Simulation summary

Compound	Space group	System	Theory	Remark	net magnetic moment μ [Bohr magnetons per atom]
Fe8GaN4	I4/m	-	HSE	-	2.0
hexagonal ReFeGe	P6_3/mmc	on the lattice of MnFeGe	WC	-	0.7
tetragonal Ca3Fe2O5I2	I4/mmm	-	GGA-PBEsol	-	0.5
cubic SrVS3	Pm-3m	on the lattice of SrSiS3	vdW-DF2	-	0.2
tetragonal Mn4FeIr3	I4/mmm	-	GGA-PBEsol	-	1.8
monoclinic Nb2MnTe4	C2/m	spins up-up-down	GGA-PBEsol	-	0.2
hexagonal RbTiBr3	P6_3/mmc	-0.8% biaxial strain in the (11-20) plane	DFT-LDA	-	0.2
tetragonal LaMnTiPb2	I-4m2	-	GGA-PBEsol	not the ground state; doubtful	0.4
tetragonal IrPtNiGa	P4/nmm	-	HSE	-	0.4
MgVF6	P4/mmm	P4/mmm order with 67% unlike pairs	MVS	-	0.1
triclinic GaVSe4	P-1	-	r²SCAN	doubtful: this method may have relaxed the cell to another structure than the given one	0.2
trigonal Ba5V5O14	P-3m1	at 4 GPa	r²SCAN	-	0.3
NbCrW4CN5	Pm	-	GGA-PBEsol	-	0.2
MnFe6	C2/m	+3% uniaxial strain along [010]	N12	not the ground state; doubtful	0.7
rhombohedral Hf2MnRu3	R-3m	-	GGA-PBEsol	-	0.3
cubic Cr3Co	Pm-3n	+0.8% uniaxial strain along [001]	HSEsol	-	0.7